| formula | case | method | remark | result |
|---|---|---|---|---|
| amorphous Al$_2$O$_3$ with 7.2 OH groups/nm² | C atom (in C12H31MoN4; bonded to N and 3 C; one of 2 alike) of reacted Mo(NtBu)2(NMe2)2 (turned into C12H31MoN4 (with H from the slab, on O)), coverage 0.45 per nm² | r2SCAN on r2SCAN+rVV10 geometries | one small patch, and a learned potential made the glass; the surface is metastable, as it has a lower form; other products may be lower | Bader charge of C (ground state) 0.44 e; Bader charge of C (with the core hole, counting its charge) -0.68 e; adsorbate's gain of Bader electrons with the core hole (which overstates the charge transfer) 0.08; range of the initial-state C 1s shifts over the like atoms (highest less lowest) 0.05 eV |
| (101) surface of α-cristobalite SiO$_2$ with a single-silanol density of 4.9 nm⁻² | C atom (in C5H5FeO3; bonded to H, O and 2 C; one of 2 alike) of the adsorbed product of the step O-Fe(C5H5)* + O3 → O-Fe(C5H5O3)* (earlier: FeCp2 binds at O-H and loses Cp as CpH), coverage 0.61 per nm² | r2SCAN on r2SCAN+rVV10 geometries | the product may have lower forms | Bader charge of C (ground state) 0.45 e; range of the initial-state C 1s shifts over the like atoms (highest less lowest) 0.06 eV |
| Si(100)-(2×1), with one OH and one H on each dimer, and every OH on the same side of the row | C atom (in a molecule with no bond to the surface; bonded to 2 H, N and C) of intact adsorbed BuNH2, coverage 0.85 per nm² | r2SCAN on r2SCAN+rVV10 geometries | the surface is metastable, as it has a lower form | Bader charge of C (ground state) 0.47 e; Bader charge of C (with the core hole, counting its charge) -0.73 e; adsorbate's gain of Bader electrons with the core hole (which overstates the charge transfer) 0.09 |
| clean Cu(111) surface | C atom (bonded to 2 H and 2 C; one of 2 alike) of intact adsorbed (1,3-cyclohexadiene)(methylcyclopentadienyl)iridium, coverage 0.67 per nm² | r2SCAN on r2SCAN+rVV10 geometries | partly dissociated, with a bond stretched by over 18%; a charge-transfer final state, so the main line may lie higher | Bader charge of C (with the core hole, counting its charge) -1.05 e; adsorbate's gain of Bader electrons with the core hole (which overstates the charge transfer) 0.76 |
| fluorine-terminated m-HfO$_2$(001) with a bridging F density of 7.6 nm⁻² | C atom (in C4F5; bonded to 2 C and F) of reacted hexafluorobutadiene (split into C4F5 (on Hf and O) and F (on Hf)), coverage 0.95 per nm² | r2SCAN on r2SCAN+rVV10 geometries | one of several forms of this termination; the surface is metastable, as it has a lower form; other products may be lower | Bader charge of C (ground state) 0.56 e; Bader charge of C (with the core hole, counting its charge) -0.61 e; adsorbate's gain of Bader electrons with the core hole (which overstates the charge transfer) 0.19 |
| bare cubic TaN(100), distorted | C atom (bonded to H and 2 C, and to Ta of the surface; one of 2 alike) of intact adsorbed thiophene, coverage 0.65 per nm² | r2SCAN on r2SCAN+rVV10 geometries | the thin slab distorts; the surface is metastable, as it has a lower form | Bader charge of C (ground state) -0.14 e; Bader charge of C (with the core hole, counting its charge) -1.29 e; adsorbate's gain of Bader electrons with the core hole (which overstates the charge transfer) 0.76 |
| β-Si3N4(0001) with 6.0 NH2 and 6.0 NH per nm² | C atom (in a molecule with no bond to the surface; bonded to 3 H and C; one of 9 alike) of intact adsorbed Ta(NtBu)(NEt2)3, coverage 0.67 per nm² | r2SCAN on r2SCAN+rVV10 geometries | - | Bader charge of C (ground state) 0.06 e; Bader charge of C (with the core hole, counting its charge) -1.09 e; adsorbate's gain of Bader electrons with the core hole (which overstates the charge transfer) 0.06; range of the initial-state C 1s shifts over the like atoms (highest less lowest) 0.36 eV |
| bare GaN(10-10) | C atom (bonded to O and Co) of intact adsorbed CoCp(CO)2, coverage 1.01 per nm² | r2SCAN on r2SCAN+rVV10 geometries | - | Bader charge of C (ground state) 0.86 e |
| Ru(0001), with a full layer of H in fcc hollows | C atom (in a molecule with no bond to the surface; bonded to 3 H and Si; one of 3 alike) of intact adsorbed SiMe3(NEt2), coverage 0.99 per nm² | r2SCAN on r2SCAN+rVV10 geometries | at best metastable, as a reacted form is lower | Bader charge of C (ground state) -0.74 e; range of the initial-state C 1s shifts over the like atoms (highest less lowest) 0.11 eV |
| fluorinated wurtzite ZnO(10$\bar{1}$0) slab, 11.9 F per nm² | C atom (bonded to O and 2 C; one of 2 alike) of intact adsorbed acetylacetone (enol), coverage 0.75 per nm² | r2SCAN on r2SCAN+rVV10 geometries | the surface is metastable, as it has a lower form; at best metastable, as a reacted form is lower; a bond of the surface opens; less sure, as electrons probably drifted into a level that the hole pulls down | Bader charge of C (with the core hole, counting its charge) -0.37 e; adsorbate's gain of Bader electrons with the core hole (which overstates the charge transfer) 0.23 |
| Ir(111), with a quarter layer of O in fcc hollows (2×2) | C atom (bonded to 3 H and C; one of 3 alike) of intact adsorbed dicobalt hexacarbonyl tert-butylacetylene, coverage 0.98 per nm² | r2SCAN on r2SCAN+rVV10 geometries | at best metastable, as a reacted form is lower | Bader charge of C (ground state) -0.02 e; adsorbate's gain of Bader electrons with the core hole (which overstates the charge transfer) 0.60; range of the initial-state C 1s shifts over the like atoms (highest less lowest) 0.26 eV |
| ($\bar{1}$11)-oriented monoclinic ZrO$_2$ after surface hydroxylation (4.5 × 10¹⁴ OH/cm² in bridging sites) | C atom (in C5H5Zr; bonded to H, 2 C and Zr; one of 5 alike) of the adsorbed product of the step O-H* + (O)2Zr(C5H5)(NMe2)* → (O)3Zr(C5H5)* + HNMe2 (earlier: ZrCp(NMe2)3 binds at O-H and loses NMe2 as HNMe2, then the grafted group loses NMe2 as HNMe2 to another O-H), coverage 0.75 per nm² | r2SCAN on r2SCAN+rVV10 geometries | the product may have lower forms | Bader charge of C (ground state) -0.21 e; Bader charge of C (with the core hole, counting its charge) -1.27 e; adsorbate's gain of Bader electrons with the core hole (which overstates the charge transfer) 0.22 |
| Si0.5Ge0.5(100)-(2×1), with one H on each dimer atom | C atom (in CH3Zn; bonded to 3 H and Zn) of reacted ZnMe2 (split into CH3Zn (on Ge) and CH3 (on Si)), coverage 0.82 per nm² | r2SCAN on r2SCAN+rVV10 geometries | one random arrangement of the alloy; other products may be lower; a charge-transfer final state, so the main line may lie higher | Bader charge of C (with the core hole, counting its charge) -1.18 e; adsorbate's gain of Bader electrons with the core hole (which overstates the charge transfer) 0.43 |
| hydroxylated hexagonal La$_2$O$_3$(0001) surface at a coverage of 10.0 OH nm⁻² | C atom (in C2H3O2; bonded to 3 H and C) of the adsorbed product of the step OH* + AcOH → OAc* + H2O, coverage 0.83 per nm² | r2SCAN on r2SCAN+rVV10 geometries | one of several forms of this termination; the surface is metastable, as it has a lower form; the product may have lower forms | Bader charge of C (ground state) -0.04 e |
| bare (100)-oriented germanium surface with asymmetric dimers in a primitive (2×2) pattern | C atom (in C2H6N; bonded to 3 H and N; one of 2 alike) of reacted Sn(NMe2)4 (split into C6H18N3Sn (on Ge) and C2H6N (on Ge)), coverage 0.78 per nm² | r2SCAN on r2SCAN+rVV10 geometries | other products may be lower | Bader charge of C (ground state) 0.29 e; Bader charge of C (with the core hole, counting its charge) -0.77 e; adsorbate's gain of Bader electrons with the core hole (which overstates the charge transfer) 0.22; range of the initial-state C 1s shifts over the like atoms (highest less lowest) 0.22 eV |
| bare (100) face of TiN | C atom (in CH3Al; bonded to 3 H and Al, and to Ti of the surface) of the adsorbed product of the step AlMe2* → AlMe* + Me* (earlier: AlMe3 monomer dissociates at its bond to Me), coverage 0.86 per nm² | r2SCAN on r2SCAN+rVV10 geometries | the program warned about the relaxation's electronic state; the product may have lower forms | Bader charge of C (ground state) -0.80 e; Bader charge of C (with the core hole, counting its charge) -1.36 e; adsorbate's gain of Bader electrons with the core hole (which overstates the charge transfer) 0.66 |